Q: What does r2SCAN+rVV10 give for the reaction GeH4(g) + H* → GeH3* + H2(g) (exchange with a surface group; the molecule's Ge atom gives one of its own H atoms to the leaving group, and takes the surface's) at a surface Si atom that is rebonded to a step on H-covered Si(001)-2×1 with rebonded SB steps (4.73 nm² cell) (remark: not checked against measurements)?
A: The binding energy before reaction (negative if bound) is -0.21 eV, the reaction energy from separated reactants to separated products is -0.29 eV, the reaction energy to the adsorbed product state, referenced to the separated reactants, before desorption is -0.29 eV and the E_des of the gaseous product is 0.00 eV.

Task: estimate the ωB97M-V//r2SCAN+rVV10 result for H2S adsorbed on α-quartz SiO2(10-10) with 7.6 vicinal silanols per nm² (undissociated, 0.76 molecules/nm²) (remark: the same calculation in r2SCAN+rVV10 missed its lab check).
Answer: E_slab+ads − E_slab − E_ads,free -0.35 eV

Q: What does transition-state theory on rev-vdW-DF2//r2SCAN+rVV10 give for the reaction HfCpCl3 → Hf(C5H5)Cl2* + Cl* (HfCpCl3 = trichloro(cyclopentadienyl)hafnium) on Ru(0001) (clean surface) (1.01 nm² slab cell, gas phase at 10 Pa) (remark: this method missed its lab check on sticking probabilities; the adsorbed molecule has a nearly broken bond)?
A: The log k (base 10, k in s⁻¹) for the surface reaction from the adsorbed state at 250 °C is 5.7.

Q: What does DD-r2SCAN give for tungsten at a substitutional site in α-germanium (most favourable atomic arrangement for each defect charge)?
A: The defect relaxation volume for q = 0 is 5.0 Å3, the rate of change of formation energy with (001) in-plane biaxial tensile strain at charge 0 is -30 meV/% and the dE_f/dε (uniaxial stress ∥ [110], tensile ε > 0, q = 0) is -15 meV/%.

Task: estimate the HSE06 result for a peroxide defect (q = +2) formed by hole self-trapping in amorphous In-Ga oxide with In:Ga = 2:1 (within a few Å of an O site at EV, initially d(O–Ga) = 1.88 Å and d(O–In) = 2.09, 2.55 Å) (remark: a learned potential made the glass; not checked against measurements, and a related check on crystals missed; a single hole may be bound too weakly; one site in one model).
Answer: effective correlation energy U -0.72 eV

Task: estimate the r²SCAN result for an In atom (bonded to 5 O and 1 H; to 6 O without the defect; 1.97 Å from the defect) at an O vacancy holding one H (charge +1; as H on metal; the missing O was bonded to 2 In and 1 Zn; nearest metals Zn at 2.1 Å, In at 2.1 Å, In at 2.1 Å, Ga at 3.0 Å and Zn at 3.5 Å) in amorphous InGaZnO4 (cooled at 3 K/ps) (remark: such values missed their lab check, which had only other elements; a learned potential made the glass; the sign means little, as η is near 1).
Answer: indium-115 quadrupolar coupling C_Q -198 MHz and EFG tensor asymmetry 0.98

Q: What does PBE0-D3(BJ)//ωB97X-D3(BJ) give for the gas-phase dissociative electron attachment e⁻ + HfH2Cl → HfH2 + Cl⁻ (remark: not checked against measurements)?
A: The 0 K thermochemical threshold energy is 1.92 eV.

Q: What does ωB97M-V//r2SCAN+rVV10 give for the reaction Ga(hfac)2* + F* + Hhfac(g) → Ga(hfac)3* + HF(g) at a top Ga atom (originally bonded to 5 F) on GaF3 in amorphous form (periodic surface cell, 1.39 nm² in area) (remark: not checked against measurements; a state may be metastable; crowded by its periodic images; one site of one small amorphous model)?
A: The ligand-uptake reaction energy is 0.46 eV.

Task: estimate the r2SCAN ΔSCF result for a Si atom (bonded to 4 O at 1.60 to 1.63 Å; 4.6 Å into the amorphous SiO2 from the electrode's outer plane) in a stack of a-SiO2 between two TiN(001) contacts (1.7 extra O/nm²) (remark: atoms' shifts narrowly missed their lab check; one small model of the interface; the shift's zero is unsure by a few tenths of an eV; the frozen core made Si's shifts 12% too large in test molecules).
Answer: Si 2p binding energy shift relative to the average in amorphous SiO2 at 3 to 5.5 Å from the metal 0.16 eV

Q: What does PBEsol on r2SCAN+rVV10 geometries give for a freestanding nanosheet of polar Pmn2_1-phase HfO2 with (011) faces and 5 cation layers (Miller indices based on a 3.4 × 5.1 × 3.8 Å unit cell, F⁻ adsorption on the positive face and F-for-O substitution on the negative face, 1 of each per 43 Å² surface cell) (remark: not checked against measurements; includes the effect of the field from its faces' net charge; it may have no barrier to the lower form; rough, as the bare film leaves this phase; only metastable)?
A: The formation energy per surface charge pair from the bare film and HF, with H2O as byproduct (negative values are favorable) is -0.417 eV.

Q: What does r²SCAN give for a-Ga2O3:O_i (site optimized at q = 0 to a peroxide unit, with Ga neighbors 1.88 and 2.08 Å from one O and 1.88 and 2.01 Å from the other) (remark: a learned potential made the glass; not checked against measurements, and a related check on crystals missed; a single hole may be bound too weakly; one site in one model; a lower form of another sort isn't counted)?
A: The effective correlation energy U is -0.60 eV.

Task: estimate the optB88-vdW//r2SCAN+rVV10 result for MoCl5 adsorbed on a full inhibitor layer of hexanethiol (bound by HexSH → C6H13S* + ½ H2; 6.1 per nm²) on W(110) (clean surface) (1.48 nm² of surface per supercell) (remark: not checked against measurements; the adsorbed precursor is ionized, so this holds only at about one per cell).
Answer: E_ads of the molecule (negative = bound) -1.28 eV

Q: What does r²SCAN give for In (space group I4/mmm) (remark: not checked against measurements)?
A: The AFS (sum of spin-up and spin-down) is 41.4 Å⁻², the vF (Fermi-surface average) is 17.1 ×10⁵ m/s and the g(EF), electronic density of states per atom at the Fermi level is 0.402 states/(eV atom).

Task: estimate the HSE06 result for carbon replacing oxygen in alpha-alumina (charge +3, spin 1/2, about C1 symmetry, nucleus: C with 2 O at 1.41 to 1.43 Å and 2 Al at 2.16 to 2.18 Å, part of the defect and with the most spin).
Answer: isotropic ¹³C hyperfine coupling constant 117 MHz, anisotropic ¹³C HFC A_aniso (A∥ = A_iso + 2A_aniso) 72.0 MHz, net unpaired spin inside the atomic Voronoi polyhedron 0.616 electrons, PAW-sphere s spin population of the atom 0.028 electrons and p contribution to the site's PAW-sphere spin magnetisation 0.362 electrons

Task: estimate the ωB97M(2)//PBE0-D3(BJ) result for the gas-phase reaction GeH3(NEt2) → GeH3(NHEt) + C2H4 (remark: not checked against measurements).
Answer: ΔH_298K for the reaction 74.6 kJ mol⁻¹

Q: What does harmonic transition-state theory on RPBE//rev-vdW-DF2 give for the surface reaction SiH2N(CH3)2_ads → SiHN(CH3)2_ads + H_ads on single-crystal Mo(111)?
A: The 200 °C forward rate constant, log10(k/s⁻¹) is 11.2, the 300 °C forward rate constant, log10(k/s⁻¹) is 11.5, the 400 °C forward rate constant, log10(k/s⁻¹) is 11.8 and the log₁₀(k_−1/s⁻¹), reverse step, per site with θ = 1 for each reacting adsorbate, T = 300 °C is 9.0.